Calculated properties

## FePt2Ni [P4/mmm], -1.5% biaxial strain in the (001) plane
HISS results
calculated band gap: 0.00 eV

## Ga3Al5P7As [R3m, rhombohedral], -1.5% equibiaxial strain in (0001)
HSE06 results
calculated band gap: 1.98 eV

## NiAs-type aluminium phosphide, -2.25% biaxial strain in (11-20), no Poisson relaxation
HSE06 results
calculated band gap: 0.00 eV
expt.: unstrained AlP (F-43m): band gap 2.42 eV (298 K)

## AsH4Br [P4/nmm], on the lattice of PH4Br
r²SCAN+D3(BJ) results
calculated band gap: 4.45 eV